Computed values

- gaseous In(NHMe), name: (methylamido)indium: PBE0-D3(BJ)//ωB97X-D3(BJ) (remark: not checked against measurements) vertical ionization potential 7.78 eV, adiabatic IP 7.15 eV
- gaseous TaCl, name: tantalum monochloride: CCSD(T)//ωB97X-D3(BJ) (remark: not checked against measurements; includes a large, rough spin-orbit shift; a ground state's spin is unsure) vertical ionization potential 7.63 eV, adiabatic IP 7.55 eV
- gaseous SiF(SH), name: fluoro(sulfanyl)silicon: ωB97M-V//ωB97X-D3(BJ) (remark: not checked against measurements) vertical ionization potential 9.67 eV, adiabatic IP 9.42 eV, EA (vertical) 0.18 eV, adiabatic electron affinity (AEA) 0.50 eV, E(neutral) − E(anion) at the anion's equilibrium geometry 1.00 eV
- gaseous CF3CH2CHF2, name: 1,1,1,3,3-pentafluoropropane: B2GP-PLYP-D3(BJ)//ωB97X-D3(BJ) vertical ionization potential 13.06 eV
- gaseous PH2F, name: fluorophosphine: B2GP-PLYP-D3(BJ)//ωB97X-D3(BJ) vertical ionization potential 10.56 eV
- gaseous Ta(NtBu)(NEtMe)3, name: (tert-butylimido)tris(ethylmethylamido)tantalum (TBTEMT): r2SCAN-D4//ωB97X-D3(BJ) (remark: not checked against measurements) vertical ionization potential 6.77 eV, adiabatic IP 6.56 eV
- gaseous AlH(OMe), name: hydrido(methoxo)aluminium: CCSD(T)//ωB97X-D3(BJ) (remark: not checked against measurements) vertical ionization potential 7.67 eV, adiabatic IP 6.80 eV, EA (vertical) 0.82 eV, adiabatic electron affinity (AEA) 1.18 eV, E(neutral) − E(anion) at the anion's equilibrium geometry 1.50 eV
- gaseous SOF2, name: thionyl fluoride: PBE0-D3(BJ)//ωB97X-D3(BJ) (remark: not checked against measurements) vertical ionization potential 12.45 eV, adiabatic IP 12.01 eV, E(neutral) − E(anion) at the anion's equilibrium geometry 3.61 eV
- gaseous AlMe2(nPr), name: dimethyl(propyl)aluminium: ωB97M-V//ωB97X-D3(BJ) vertical ionization potential 9.18 eV, adiabatic IP 8.24 eV
- gaseous SnCl3(dmae), name: trichloro(2-dimethylaminoethoxo)tin: PBE0-D3(BJ)//ωB97X-D3(BJ) (remark: not checked against measurements) vertical ionization potential 9.86 eV, IE_ad (rearranged cation structure) 8.06 eV, EA (vertical) 0.46 eV, adiabatic electron affinity (AEA) 1.83 eV, E(neutral) − E(anion) at the anion's equilibrium geometry 2.98 eV
- gaseous SnH3(OH), name: trihydrido(hydroxo)tin: PBE0-D3(BJ)//ωB97X-D3(BJ) (remark: not checked against measurements) vertical ionization potential 10.51 eV, adiabatic IP 10.14 eV
- gaseous N2H4, name: hydrazine: r2SCAN-D4//ωB97X-D3(BJ) (remark: this method's mean absolute error is over its lab check's limit) vertical ionization potential 9.84 eV
- gaseous AlO2, name: aluminium dioxide: ωB97M-V//ωB97X-D3(BJ) (remark: not checked against measurements) vertical ionization potential 10.32 eV, EA (vertical) 3.99 eV, adiabatic electron affinity (AEA) 4.16 eV, E(neutral) − E(anion) at the anion's equilibrium geometry 4.32 eV
- gaseous InFBr2, name: dibromofluoroindium: CCSD(T)//ωB97X-D3(BJ) (remark: not checked against measurements) vertical ionization potential 11.22 eV, adiabatic IP 10.71 eV, EA (vertical) 1.25 eV, adiabatic electron affinity (AEA) 2.41 eV, E(neutral) − E(anion) at the anion's equilibrium geometry 3.39 eV
- gaseous RuOI2, name: diiodooxoruthenium: CCSD(T)//ωB97X-D3(BJ) (remark: not checked against measurements; a ground state's spin is unsure) vertical ionization potential 8.73 eV, adiabatic IP 8.78 eV, adiabatic electron affinity (AEA) 3.03 eV
- gaseous TaCl4(NHMe), name: tetrachloro(methylamido)tantalum: PBE0-D3(BJ)//ωB97X-D3(BJ) (remark: not checked against measurements) vertical ionization potential 9.83 eV, adiabatic IP 8.75 eV, EA (vertical) 1.85 eV, adiabatic electron affinity (AEA) 2.08 eV, E(neutral) − E(anion) at the anion's equilibrium geometry 2.39 eV
- gaseous Si(NH2)4, name: tetraaminosilane: ωB97M-V//ωB97X-D3(BJ) (remark: not checked against measurements) vertical ionization potential 9.16 eV, adiabatic IP 8.48 eV
- gaseous Si(O)H, name: hydridooxosilicon: r2SCAN-D4//ωB97X-D3(BJ) (remark: not checked against measurements) vertical ionization potential 9.88 eV, IE_ad (rearranged cation structure) 6.63 eV, EA (vertical) 1.54 eV, adiabatic electron affinity (AEA) 1.80 eV, E(neutral) − E(anion) at the anion's equilibrium geometry 1.90 eV
- gaseous TaF2(NH2), name: amidodifluorotantalum: B2GP-PLYP-D3(BJ)//ωB97X-D3(BJ) (remark: not checked against measurements) vertical ionization potential 7.17 eV, adiabatic IP 7.10 eV, adiabatic electron affinity (AEA) 0.59 eV, E(neutral) − E(anion) at the anion's equilibrium geometry 0.88 eV
- gaseous IrCp(chd), name: (1,3-cyclohexadiene)(cyclopentadienyl)iridium: PBE0-D3(BJ)//ωB97X-D3(BJ) (remark: not checked against measurements) vertical ionization potential 7.14 eV, adiabatic IP 6.69 eV
- gaseous Co(NMe2), name: (dimethylamido)cobalt: r2SCAN-D4//ωB97X-D3(BJ) (remark: not checked against measurements; a ground state's spin is unsure; not a one-electron transition, so may not be a spectrum's first strong band) vertical ionization potential 6.65 eV
- gaseous ZrCl3(OMe), name: trichloro(methoxo)zirconium: CCSD(T)//ωB97X-D3(BJ) (remark: not checked against measurements) vertical ionization potential 11.49 eV, adiabatic IP 10.75 eV, EA (vertical) 0.13 eV, adiabatic electron affinity (AEA) 0.94 eV, E(neutral) − E(anion) at the anion's equilibrium geometry 1.83 eV
- gaseous B(SiH3), name: (silyl)boron: ωB97M-V//ωB97X-D3(BJ) (remark: not checked against measurements; a structure keeps a stray imaginary mode) vertical ionization potential 8.45 eV, adiabatic IP 8.23 eV, EA (vertical) 0.73 eV, adiabatic electron affinity (AEA) 0.91 eV
- gaseous [CuH]2, name: copper monohydride dimer: ωB97M-V//ωB97X-D3(BJ) (remark: not checked against measurements; the double hybrid and the other functionals disagree) vertical ionization potential 8.27 eV